Task: estimate the r2SCAN result for ZrAuSn in Pnma (lattice fixed to that of ZrCuSn).
Answer: electronic DOS in a window of about ±0.4 eV centered on the Fermi energy 0.378 states/eV per atom

Q: What does r2SCAN give for Ni5Cu3In4 in P3m1 (at 8 GPa)?
A: The electronic DOS in a window of about ±0.4 eV centered on the Fermi energy is 0.500 states/eV per atom.